Simulation summary

We ran r²SCAN+rVV10 on polar orthorhombic (Pca21) Hf0.75Zr0.25O2 with uncompensated vacancies on 1.56% of the O sites (stress-free, one quasi-random Hf24Zr8O63 cell, uniform polarization reversal through the tetragonal structure) and found that its volume per cation site (at the transition state) is 33.29 Å³ and its calculated band gap (at the transition state) is 1.68 eV.
We ran r²SCAN+rVV10 on strontium-doped Hf₀.₅Zr₀.₅O₂ in the polar Pca2_1 phase, Sr on 3.12% of cation sites with compensating V_O on 1.56% of O sites ((111) film, biaxial strain ε = -3%, one quasi-random cation arrangement in a Zr₁₆Hf₁₅SrO₆₃ cell) and found that its volume per cation site is 32.59 Å³, its mean polar displacement of the anions from their fluorite sites is 0.300 Å and its mean in-plane stress (positive if tensile) is -12.8 GPa.
When Ca-doped antipolar orthorhombic Pbca HfO₂ with 3.12% Ca on the cation sites and 1.56% charge-compensating O vacancies on the O sites (0% biaxial strain relative to the polar phase's (001) plane, lowest-energy orientation for this phase, one Hf₃₁CaO₆₃ SQS cell) is calculated with r²SCAN+rVV10, the volume per cation site is 33.24 Å³ and the mean in-plane stress (positive if tensile) is 1.7 GPa.
We ran r²SCAN+rVV10 on polar orthorhombic (Pca21) HfO2 with Sc on 6.25% of the cation sites, compensating vacancies on 1.56% of the O sites and uncompensated vacancies on 1.56% of the O sites (stress-free, one quasi-random Hf30Sc2O62 cell, uniform polarization reversal with oxygen crossing the cation planes, through Pbcm) and found that its volume per cation site (at the transition state) is 32.22 Å³ and its calculated band gap (at the transition state) is 1.41 eV.
When polar orthorhombic (Pca21) HfO₂ with N on 6.25% of the anion sites and compensating vacancies on 3.12% of the O sites (lowest unconstrained ferroelectric switching pathway identified for 32 f.u., Hf₃₂O₅₈N₄ supercell, zero external stress) is calculated with r²SCAN+rVV10, the volume per cation site (at the transition state) is 33.04 Å³ and the calculated band gap (at the transition state) is 4.00 eV.
We ran r²SCAN+rVV10 on antipolar Pbca Hf₀.₅Zr₀.₅O₂ co-doped with 3.12% Y and 3.12% Sc on the cation sublattice and charge-compensated by 1.56% vacancies on the O sublattice (0 GPa, Hf₁₅Zr₁₅YScO₆₃ quasirandom supercell, single configuration) and found that its volume per cation site is 33.48 Å³.
When polar orthorhombic (Pca21) ZrO2 with Dy on 6.25% of the cation sites and compensating vacancies on 1.56% of the O sites (stress-free, one quasi-random Zr30Dy2O63 cell, uniform polarization reversal with the polar and spacer layers swapping roles) is calculated with r²SCAN+rVV10 (remark: 4f levels left out), the volume per cation site (at the transition state) is 34.29 Å³ and the calculated band gap (at the transition state) is 4.00 eV.
We ran r²SCAN+rVV10 on polar orthorhombic (Pca21) ZrO2 with Lu on 6.25% of the cation sites and compensating vacancies on 1.56% of the O sites (stress-free, one quasi-random Zr30Lu2O63 cell, lowest unconstrained path found for polarization reversal in 32 formula units) and found that its volume per cation site (at the transition state) is 34.08 Å³ and its calculated band gap (at the transition state) is 4.19 eV.
When wz-GaN:Sr,Hf with 25% Sr and 25% Hf as percentages of all cation sites (0 GPa, Ga₂₄Sr₁₂Hf₁₂N₄₈ quasirandom supercell, single configuration) is calculated with r²SCAN+rVV10, the volume per cation site is 28.45 Å³, the c/a ratio is 1.546 and the mean internal parameter u is 0.3923.
We ran r²SCAN+rVV10 on lanthanum and tungsten co-doped o-HfO₂ (Pbcn), dopant contents 6.25% La and 3.12% W of cation sites (0 GPa, Hf₂₉La₂WO₆₄ quasirandom supercell, single configuration) and found that its volume per cation site is 36.56 Å³.
When monoclinic (P21/c) Hf0.5Zr0.5O2 with Sc on 6.25% of the cation sites and compensating vacancies on 1.56% of the O sites (clamped to the polar phase's (001) plane at +3% biaxial strain, in its own lowest orientation, one quasi-random Hf15Zr15Sc2O63 cell) is calculated with r²SCAN+rVV10, the volume per cation site is 35.20 Å³ and the mean in-plane stress (positive if tensile) is 4.0 GPa.
We ran r²SCAN+rVV10 on P42/nmc-phase ZrO₂ whose cation sites are 6.25% Al and whose anion sites are 3.12% F (0 GPa, Zr₃₀Al₂O₆₂F₂ quasirandom supercell, single configuration) and found that its volume per cation site is 33.46 Å³.
We ran r²SCAN+rVV10 on Gd-doped layered hexagonal AlN (33.3% of cation sites, layers held flat) (in-plane cell vectors of the wurtzite phase's (0001) plane scaled by +2% biaxial strain, one special quasi-random Al₃₂Gd₁₆N₄₈ cell) and found that its volume per cation site is 24.73 Å³, its c/a ratio is 1.432 and its mean in-plane stress (positive if tensile) is -9.6 GPa.
When wurtzite GaN containing 41.7 at.% scandium relative to total cations (0 GPa, Ga₂₈Sc₂₀N₄₈ quasirandom supercell, single configuration) is calculated with r²SCAN+rVV10, the volume per cation site is 24.93 Å³, the c/a ratio is 1.555 and the mean internal parameter u is 0.3897.
We ran r²SCAN+rVV10 on antipolar orthorhombic (Pbca) HfO2 with Ti on 6.25% of the cation sites (clamped to the polar phase's (111) plane at -3% biaxial strain, in its own lowest orientation, one quasi-random Hf30Ti2O64 cell) and found that its volume per cation site is 31.53 Å³ and its mean in-plane stress (positive if tensile) is -13.2 GPa.
We ran r²SCAN+rVV10 on tetragonal (P42/nmc) ZrO2 with Nb on 12.5% of the cation sites and N on 6.25% of the anion sites (stress-free, one quasi-random Zr28Nb4O60N4 cell) and found that its volume per cation site is 33.64 Å³.